DFT results

unsupported (101) nanosheet comprising 5 cationic layers of t-HfO2 (P42/nmc), hkl in the 3.6 × 3.6 × 5.2 Å cell setting, 1 HCl/45 Å² adsorbed on each face / one-shot HSE06 on r2SCAN+rVV10 orbitals and geometries (remark: not checked against measurements; sensitive to the arrangement of H) / IP − IP_bare (each from the bulk valence band edge and averaged over both faces) 0.46 eV
bare CoSi2(111), ending in a Si-Co-Si trilayer, Si atom (bonded to O and 3 C) of intact adsorbed SiMe3(OMe), coverage 0.91 per nm² / r2SCAN on r2SCAN+rVV10 geometries / net Bader charge of the silicon atom in the ground state 2.87 e
gas-phase reaction Zr(MeCp)Et3 → Zr(MeCp)Et2 + Et / r2SCAN-D4//PBE0-D3(BJ) (remark: not checked against measurements) / bond dissociation energy at 298 K (as an enthalpy) 234.5 kJ mol⁻¹
parallel-aligned InSe homobilayer with AbbA-BccB stacking order, under -2% biaxial strain, stacking listed bottom to top, anions in uppercase / rev-vdW-DF2 (remark: not checked against measurements) / potential step (top vacuum minus bottom vacuum) -15.4 mV / interlayer shear phonon frequency with the layers treated as rigid 12.3 cm⁻¹ / out-of-plane rigid-layer mode frequency 22.7 cm⁻¹ / average electrostatic potential at the top-layer atoms relative to the bottom-layer atoms -15.1 mV
hydroxylated monoclinic ZrO2(-111), with 4.5 bridging OH per nm², after replacing 4.5 OH per nm² by F, cell area 1.33 nm² / r2SCAN+rVV10 (remark: from a provisional projection) / initial mean ICOHP of intact Zr–O backbonds, surface Zr later bonded to 1 added F -3.98 eV / mean ICOHP per intact Zr–O back bond in the modified surface, surface Zr carrying 1 added F -4.02 eV
free pair of neutral nitrogen and rubidium atoms, most stable electronic state found, E = 0 for the dissociated atoms / scalar-relativistic LDA (remark: not checked against measurements) / V(r = 0.15 Å) 8677.7 eV / V(r = 0.2 Å) 5025.8 eV / V(r = 0.25 Å) 3249.2 eV / V(r = 0.3 Å) 2177.1 eV / V(r = 0.35 Å) 1490.3 eV / V(r = 0.4 Å) 1049.0 eV
SiMe2(NMe2)2 adsorbed on bare Ta(110), coverage 0.81 per nm², intact / vdW-DF2 (remark: the same calculation in r2SCAN+rVV10 missed its lab check; at best metastable, as a reacted form is lower in r2SCAN+rVV10) / adsorption energy, defined as E(adsorbate/surface) − E(surface) − E(free adsorbate) -0.68 eV
H interstitial in amorphous In-Ga-Zn-O (In:Ga:Zn = 2:1:3), structure 6, 162 atoms per cell / DD-PBE0 (remark: a learned potential made the glass; the activation energy is too high, to judge by measurements) / long-range diffusion barrier relative to the most stable site, q = +1 1.51 eV